DFT results

When a neutral bismuth-on-gallium antisite in Bi3 Ga3 Sc10 (P-62m, hexagonal) (32-atom cell, from the pure elements) is calculated with hybrid DFT (HSE06) (remark: doubtful: it includes the strain energy of another functional's geometry), the formation energy E_f is -0.24 eV.
When a neutral aluminum-on-zirconium antisite (site 3 of 3) in Al2 C4 Ta3 Zr3 (P3m1, trigonal) (36-atom cell, from the pure elements) is calculated with hybrid DFT (HSE06) (remark: doubtful: it includes the strain energy of another functional's geometry), the formation energy E_f is 3.59 eV.
We ran HSEsol on LiTiSi2O6 clinopyroxene (C2/c, monoclinic) (remark: doubtful: the result may owe much to the strain of another method's geometry) and found that its computed electronic band gap is 2.13 eV.
When the (100) surface plane of Cu2 In1 Sc2 (P4/mbm, tetragonal) (10.7 Å film) is calculated with hybrid DFT (HSE06) (remark: doubtful: it includes the strain energy of another functional's geometry), the surface energy γ is 1.52 J/m2.
When a neutral Pa vacancy in Pa3P4 (I-43d) (28-atom cell) is calculated with DFT (r2SCAN), the DOS near EF (about ±0.4 eV) is 1.126 states/eV per atom.
We ran r2SCAN+D4 on indium at the gold position in Au4 Yb1 (C2/m, monoclinic) (1 in 24) (remark: doubtful: it includes the strain energy of another functional's geometry) and found that its energy of substitution is -0.08 eV.
We ran PET-OMAD-S (machine-learned potential) on As1 Bi1 S6 Sr1 (P312, trigonal) and found that its ΔHf is -0.32 eV/atom.
We ran HSE12 on the (010) surface plane of Al1 As1 Ga2 Se3 (Cm, monoclinic) (5.8 Å film) (remark: doubtful: the cell's symmetry or starting geometry may have kept it from a lower structure) and found that its computed electronic band gap is 1.64 eV.